Simulation summary

Q: What does r2SCAN+SOC give for a neutral La-on-Al antisite in LaCuAlSi2 (I-4m2) (25-atom cell, from the pure elements) (remark: doubtful: it includes the strain energy of another functional's geometry)?
A: The formation energy is 1.75 eV.

Q: What does HSE give for a Sn-for-Mg substitution (SnMg) in double perovskite La2MgGeO6 (1 out of 4)?
A: The calculated largest spacing between adjacent energy levels near the Fermi level is 2.986 eV and the calculated electronic gap between occupied and empty levels is 2.635 eV.

Task: estimate the GGA-PBEsol result for Ga2B4As3Sb3 (P3m1, #156).
Answer: calculated electronic gap between occupied and empty levels 0.152 eV

Task: estimate the LDA result for Zr8NO3 (C2/m, #12).
Answer: density of electronic states g(E) within roughly 0.4 eV on either side of the Fermi level 0.555 states/eV per atom

Q: What does MS2 give for ZrNb2V3Ir2 (C2)?
A: The density of electronic states g(E) within roughly 0.4 eV on either side of the Fermi level is 0.776 states/eV per atom.

Q: What does rVV10 give for W2Nb2S3Se5 (Pm, #6)?
A: The density of electronic states g(E) within roughly 0.4 eV on either side of the Fermi level is 0.456 states/eV per atom.

Q: What does r²SCAN give for Ti substituting for Ta in TaIr2 (Pnma) (1 in 8)?
A: The density of electronic states g(E) within roughly 0.4 eV on either side of the Fermi level is 0.519 states/eV per atom.

Task: estimate the r2SCAN+rVV10 result for a Mg-for-Bi substitution (MgBi) in GeBi2Te4 (R-3m, #166) (1 out of 8).
Answer: lattice parameter a 4.300 angstrom, lattice parameter c 41.54 angstrom, average distance from the dopant site to its 6 nearest neighbors 3.016 angstrom and lattice volume change on a per-atom basis -2.601 %